At the rev-vdW-DF2 level, the band of the As-H stretch of AsH2 bonded to Si (the lower in wavenumber of 2 such; one mode per cell) at the reacting site after the step AsH3(g) → AsH2* + H* (at the two atoms of one dimer (bare Si and bare Ge)) on bare Si(001)-2×1 (2.4 nm² cell) (remark: the product may have lower forms) shows a bond length averaged over the stretching bonds of 1.544 angstrom.
According to rev-vdW-DF2, the band of the antisymmetric N-C stretch of CH3 bonded to N (mixed with the rock of CH3 bonded to N; skeletal bend at Si bonded to two C, N and O; one mode per cell) at the reacting site after the step O-H* + SiMe2(NMe2)2 → O-SiMe2(NMe2)* + HNMe2 on α-cristobalite SiO$_2$(101) surface with 4.9 single silanol groups per nm² (1.6 nm² cell) (remark: the product may have lower forms) has a bond length averaged over the stretching bonds of 1.474 angstrom.
At the PBEsol level, the band of the O-H stretch of hydrogen-bonded OH bonded to Si (9 modes per cell) on β-phase Si$_3$N$_4$ (0001) surface with areal densities of 6.0 OH/nm² and 6.0 NH/nm² (1.5 nm² cell) shows a bond length averaged over the stretching bonds of 0.996 angstrom.